Formula	System	Theory	Remark	Result
hydroxylated (0001) surface of α-Al2O3 with a bridging OH density of 15.3 nm⁻²	Br atom (bonded to Sn; accepting an H bond from O; one of 4 alike) of intact adsorbed SnBr4, coverage 0.73 per nm²	HSE06 ΔSCF on r²SCAN+rVV10 geometries	not checked against measurements; a bond of the surface opens; less sure, as electrons probably drifted into a level that the hole pulls down	Br 3d5/2 XPS chemical shift referenced to the Br atom bonded to Sn in the free SnBr4 molecule -2.64 eV
pristine RuAl(110)	Br atom (in BrSi; bonded to Si) of reacted SiBr4 (split into BrSi (on Ru), 2 × Br (on Al and Ru) and Br (on Ru)), coverage 1.00 per nm²	RPBE ΔSCF on r²SCAN+rVV10 geometries	not checked against measurements; other products may be lower	Br 3d5/2 binding energy plus the adsorbate-free surface's work function minus the 3d5/2 binding energy of Br bonded to Si in gaseous SiBr4 -2.50 eV
pristine Cu(111)	Br atom (bonded to Ti, and to 2 Cu of the surface; one of 2 alike) of intact adsorbed TiBr4, coverage 1.14 per nm²	RPBE ΔSCF on r²SCAN+rVV10 geometries	not checked against measurements	Br 3d5/2 binding energy plus the adsorbate-free surface's work function minus the 3d5/2 binding energy of Br bonded to Ti in gaseous TiBr4 -2.24 eV
pristine p(2×2)-reconstructed Si(100) with buckled dimers	Br atom (bonded to Si of the surface; one of 2 alike) of reacted Br2 (split into 2 × Br (on Si)), coverage 0.85 per nm²	r²SCAN ΔSCF on r²SCAN+rVV10 geometries	not checked against measurements; other products may be lower	Br 3d5/2 binding energy shift relative to Br bonded to Br in gas-phase Br2 -3.33 eV; initial-state contribution to the Br 3d5/2 core-level shift relative to Br bonded to Br in gas-phase Br2 -1.07 eV; final-state relaxation contribution to the Br 3d5/2 chemical shift referenced to Br bonded to Br in the free Br2 molecule -2.26 eV
pristine Ru(0001)	Br atom (bonded to Hf, and to 3 Ru of the surface; one of 2 alike) of intact adsorbed HfBr4, coverage 0.99 per nm²	PBEsol ΔSCF on r²SCAN+rVV10 geometries	not checked against measurements	Br 3d5/2 binding energy plus the adsorbate-free surface's work function minus the 3d5/2 binding energy of Br bonded to Hf in gaseous HfBr4 -1.27 eV
hydroxylated monoclinic HfO2(-111), with 2.3 terminal OH and 2.3 bridging OH per nm²	Br atom (bonded to H, and to Hf of the surface; donating an H bond to O) of intact adsorbed HBr, coverage 0.76 per nm²	r²SCAN ΔSCF on r²SCAN+rVV10 geometries	not checked against measurements; at best metastable, as a reacted form is lower	Br 3d5/2 XPS chemical shift referenced to the Br atom bonded to H in the free HBr molecule -2.33 eV; Br 3d5/2 initial-state shift vs. H-bound Br in HBr(g) -0.36 eV; screening contribution to the Br 3d5/2 binding energy shift with respect to Br bound to H in gaseous HBr -1.97 eV
pristine CoSi2(111) terminated by a complete Si–Co–Si triple layer	Br atom (bonded to Si and Co of the surface) of reacted HBr (split into Br (on Co and Si) and H (on Co)), coverage 0.91 per nm²	r²SCAN ΔSCF on r²SCAN+rVV10 geometries	not checked against measurements; other products may be lower	Br 3d5/2 binding energy plus the adsorbate-free surface's work function minus the 3d5/2 binding energy of Br bonded to H in gaseous HBr -3.11 eV; ΔBE_initial(Br 3d5/2) vs. Br bonded to H in HBr(g), with Φ of the adsorbate-free surface added 0.81 eV; Br 3d5/2 core-level shift minus its initial-state part, both relative to Br bonded to H in gas-phase HBr and with the adsorbate-free surface work function added -3.92 eV
pristine Ir(111)	Br atom (in Br2Si; bonded to Si) of reacted SiBr4 (split into Br2Si (on Ir) and 2 × Br (on Ir)), coverage 0.98 per nm²	RPBE ΔSCF on r²SCAN+rVV10 geometries	not checked against measurements; other products may be lower	Br 3d5/2 binding energy plus the adsorbate-free surface's work function minus the 3d5/2 binding energy of Br bonded to Si in gaseous SiBr4 -1.92 eV
bare β-Si3N4(0001)	Br atom (bonded to Si of the surface) of reacted HBr (split into Br (on Si) and H (on N)), coverage 0.67 per nm²	PBEsol ΔSCF on r²SCAN+rVV10 geometries	not checked against measurements; the surface is metastable, as it has a lower form; other products may be lower	Br 3d5/2 XPS chemical shift referenced to the Br atom bonded to H in the free HBr molecule -2.31 eV
clean NiSi(010) slab (Miller indices referred to the Pnma cell with b shortest)	Br atom (bonded to Si of the surface) of reacted HBr (split into Br (on Si) and H (on Si)), coverage 0.89 per nm²	PBEsol ΔSCF on r²SCAN+rVV10 geometries	not checked against measurements; the thin slab distorts; the surface is metastable, as it has a lower form; other products may be lower	Br 3d5/2 binding energy plus the adsorbate-free surface's work function minus the 3d5/2 binding energy of Br bonded to H in gaseous HBr -3.79 eV
hydroxylated α-cristobalite SiO2(101) (single silanols, 4.9 OH/nm²)	Br atom (bonded to Al) of intact adsorbed AlBr3, coverage 0.61 per nm²	PBEsol ΔSCF on r²SCAN+rVV10 geometries	not checked against measurements	Br 3d5/2 XPS chemical shift referenced to the Br atom bonded to Al in the free AlBr3 molecule -1.53 eV
bare Ge(100), with buckled dimers (p(2×2))	Br atom (bonded to Ge of the surface) of reacted HBr (split into Br (on Ge) and H (on Ge)), coverage 0.78 per nm²	PBEsol ΔSCF on r²SCAN+rVV10 geometries	not checked against measurements; other products may be lower	Br 3d5/2 XPS chemical shift referenced to the Br atom bonded to H in the free HBr molecule -3.94 eV
non-crystalline InGaZnO4 carrying 6.9 OH per nm² of surface	Br atom (bonded to Ga of the surface; accepting an H bond from O) of reacted HBr (split into Br (on Ga) and H (on O)), coverage 0.86 per nm²	PBEsol ΔSCF on r²SCAN+rVV10 geometries	not checked against measurements; one small patch, and a learned potential made the glass; the surface is metastable, as it has a lower form; other products may be lower	Br 3d5/2 XPS chemical shift referenced to the Br atom bonded to H in the free HBr molecule -3.29 eV
pristine GaN(10-10)	Br atom (bonded to Ga of the surface) of reacted HBr (split into Br (on Ga) and H (on N)), coverage 1.01 per nm²	HSE06 ΔSCF on r²SCAN+rVV10 geometries	not checked against measurements; other products may be lower	Br 3d5/2 XPS chemical shift referenced to the Br atom bonded to H in the free HBr molecule -3.70 eV
pristine InP(110)	Br atom (bonded to In of the surface) of reacted HBr (split into Br (on In) and H (on P)), coverage 0.68 per nm²	PBEsol ΔSCF on r²SCAN+rVV10 geometries	not checked against measurements; other products may be lower	Br 3d5/2 XPS chemical shift referenced to the Br atom bonded to H in the free HBr molecule -4.43 eV
TiN(111), with a full layer of O in the places of the next N, and H on one O in three	Br atom (bonded to Hf; accepting an H bond from O; one of 4 alike) of intact adsorbed HfBr4, coverage 1.08 per nm²	RPBE ΔSCF on r²SCAN+rVV10 geometries	not checked against measurements; an idealized termination	Br 3d5/2 binding energy plus the adsorbate-free surface's work function minus the 3d5/2 binding energy of Br bonded to Hf in gaseous HfBr4 -3.73 eV
pristine Al(111)	Br atom (bonded to Al of the surface) of reacted HBr (split into Br (on Al) and H (on Al)), coverage 0.91 per nm²	r²SCAN ΔSCF on r²SCAN+rVV10 geometries	not checked against measurements; other products may be lower	Br 3d5/2 binding energy plus the adsorbate-free surface's work function minus the 3d5/2 binding energy of Br bonded to H in gaseous HBr -4.90 eV; ΔBE_initial(Br 3d5/2) vs. Br bonded to H in HBr(g), with Φ of the adsorbate-free surface added -1.35 eV; Br 3d5/2 core-level shift minus its initial-state part, both relative to Br bonded to H in gas-phase HBr and with the adsorbate-free surface work function added -3.55 eV
hydroxylated m-ZrO2(-111) at a bridging OH coverage of 4.5 nm⁻²	Br atom (bonded to Zr of the surface; accepting 2 H bonds from O) of reacted HBr (split into Br (on Zr) and H (on O)), coverage 0.75 per nm²	r²SCAN ΔSCF on r²SCAN+rVV10 geometries	not checked against measurements; other products may be lower	Br 3d5/2 XPS chemical shift referenced to the Br atom bonded to H in the free HBr molecule -4.14 eV; Br 3d5/2 initial-state shift vs. H-bound Br in HBr(g) -1.78 eV; screening contribution to the Br 3d5/2 binding energy shift with respect to Br bound to H in gaseous HBr -2.36 eV
bare NiAl(110)	Br atom (bonded to Al and 2 Ni of the surface) of adsorbed atomic Br, coverage 1.08 per nm²	r²SCAN ΔSCF on r²SCAN+rVV10 geometries	not checked against measurements	Br 3d5/2 binding energy plus the adsorbate-free surface's work function minus the 3d5/2 binding energy of Br bonded to H in gaseous HBr -3.32 eV; ΔBE_initial(Br 3d5/2) vs. Br bonded to H in HBr(g), with Φ of the adsorbate-free surface added 0.74 eV; Br 3d5/2 core-level shift minus its initial-state part, both relative to Br bonded to H in gas-phase HBr and with the adsorbate-free surface work function added -4.06 eV
Mo(110), with half a layer of O in threefold hollows (2×1)	Br atom (bonded to 3 Mo of the surface) of reacted HBr (split into Br (on Mo) and H (on Mo)), coverage 0.89 per nm²	PBEsol ΔSCF on r²SCAN+rVV10 geometries	not checked against measurements; other products may be lower	Br 3d5/2 binding energy plus the adsorbate-free surface's work function minus the 3d5/2 binding energy of Br bonded to H in gaseous HBr -2.97 eV